First-principles data

* orthorhombic ordered Ge0.5Si0.5O2 in P2_12_12, #18: MS2 (remark: doubtful: it includes the strain energy of another functional's geometry) formation enthalpy -2.23 eV per atom
* tetragonal CuIr2S4 in I4_1/amd, #141, C_i^{0} defect, 28-atom supercell: DFT (PBE) max. displacement of host atoms 1.401 Å
* monoclinic LuNbO4 in P2_1, #4: DFT (PBE) average electron effective mass 2.21 m₀
* t-HfO2(100) slab, 5.4 Å thick layer: HSE03 computed bandgap 3.69 eV [observed: HfO2 (phase not stated): band gap 5.6 eV (approximate, gate dielectric)]
* trigonal SnGe2SeTe2(11-20) slab in P3m1, #156, 8.4 Å thick layer: DFT (PBE) (remark: doubtful: it includes the strain energy of another functional's geometry) surface energy σ 0.28 J/m^2
* rhombohedral Mg4GaBi in R-3m, #166, Al_Mg defect (10-fold site), 1 out of 16: DFT (PBE) (remark: doubtful: the cell isn't fully relaxed) electronic DOS in a window of about ±0.4 eV centered on the Fermi energy 0.218 states/eV per atom
* rhombohedral Rb2SBr3I3 in R3m, #160, Sr_Rb defect (site 1 of 2), with 25% strontium: DFT (PBEsol) (remark: doubtful) M_tot per cell 0.111 μ_B, largest local magnetic moment (spin contribution) 0.030 μ_B
* trigonal Al2InGa3Sb6(10-10) slab in P31m, #157, 6.6 Å thick layer: hybrid DFT (HSE06) ionization potential 5.35 eV